Computed values

* iron niobium telluride (FeNbTe₄) (Pm, No. 6), biaxially strained by +3% in the (001) plane: rev-vdW-DF2 maximum distance from Fe to its first-shell neighbors 3.199 Å
* VFe2Al (Fm-3m), -3% uniaxial strain along [001]: PET-OMat-S (machine-learned potential) volume per atom 11.4 Å³ per atom
* Sb1 Zn3 (Pm-3m, No. 221), constrained to the TiZn₃ lattice: PET-OMAD-S (machine-learned potential) Hill-averaged shear modulus G_H 23.63 GPa, Hill Young's modulus E_H 68.15 GPa, elastic constant C11 229.3 GPa, elastic constant C12 178.1 GPa, elastic constant C44 22.41 GPa, Poisson's ratio (Hill) 0.442
* fluorite ZrO₂: MS2 m_h* (harmonic average over directions) 0.706 m0
* HgMg3S2Se2 (P3m1), -2% biaxial strain in the (11-20) plane: DFT (LDA) energy relative to the unstrained structure 4.037 meV atom⁻¹, direction-averaged in-plane stress σ_ip (positive for tension) -1.245 GPa
* TiMoAl2 (Pmmm), at 3 GPa: WC electronic DOS in a window of about ±0.2 eV centered on the Fermi energy 0.553 states/eV per atom
* barium tantalum oxide (BaTaO₃) (Pm-3m, No. 221): r²SCAN+rVV10 volume per atom 13.6 Å³ per atom
* lead silicide (Pb₃Si) (R3m, No. 160): optB88-vdW electronic DOS in a window of about ±0.2 eV centered on the Fermi energy 0.271 states/eV per atom
* Pb2SiGe3 (P3m1): DFT (r2SCAN) ΔE_f 0.21 eV/atom
* Ge5Sn3 (P3m1): DFT (r2SCAN) electronic DOS in a window of about ±0.2 eV centered on the Fermi energy 0.043 states/eV per atom
* magnesium cadmium zinc sulfide (MgCd₃Zn₂S₆) (P3m1, No. 156), biaxially strained by +2% in the (0001) plane: DFT-PBE strain perpendicular to the (0001) plane -1.445 %
* Zn5Se4Te (I-4m2), +2% biaxial strain in the (100) plane: SevenNet-0 (machine-learned potential) volume per atom 25.3 Å³ per atom
* potassium cadmium chloride (K₃Cd₂Cl₇) (I4/mmm, No. 139): DFT-PBE theoretical VBM–CBM gap 2.46 eV
* Cl2 I2 Ta1 (Immm, No. 71): r²SCAN+D3(BJ) ΔE_f -1.24 eV/atom
* Bi1 Sb1 Se3 (C2/m, No. 12): PBE+D3(BJ) volume per atom 26.6 Å³ per atom
* orthorhombic Ca₂Si (Pnma, No. 62): DFT (r2SCAN) volume per atom 27.5 Å³ per atom